First-principles data

r²SCAN run on Zr2TiN4 (Cmc21) finished: E_f = -1.73 eV/atom
r²SCAN run on GaRuNbO6 (P-1) finished: E_f = -2.07 eV/atom
r2SCAN+rVV10 run on Pt3Al2Se6 (Pnnm), no spin finished: E_f = -0.68 eV/atom
r²SCAN run on tetragonal LaRhAl₄Si₂ (I4mm) finished: E_f = -0.58 eV/atom
r²SCAN run on CdSc2S4 (Imma) finished: E_f = -1.74 eV/atom
r2SCAN+rVV10 run on trigonal AgSbTe₂ (P3̄m1) finished: E_f = -0.10 eV/atom; vs experimental value: AgSbTe2 (Fm-3m): formation enthalpy -44.5 kJ/mol, or -0.115 eV/atom (298 K, EMF)
r2SCAN+rVV10 run on Bi2Ni2S5 (P21/m) finished: E_f = -0.40 eV/atom
r2SCAN+U+rVV10 run on monoclinic Ca₃Cu₈O₁₁ (P2/m) finished: E_f = -1.45 eV/atom
r²SCAN run on Ru2Be17 (R-3m) finished: E_f = -0.19 eV/atom
r²SCAN run on TaMoCrC (P4/nmm) finished: E_f = -0.33 eV/atom
r2SCAN+rVV10 run on Rb7InGe8Te12 (R3) finished: E_f = -0.49 eV/atom
r²SCAN run on orthorhombic CoZnGa (Pmmm) finished: E_f = -0.14 eV/atom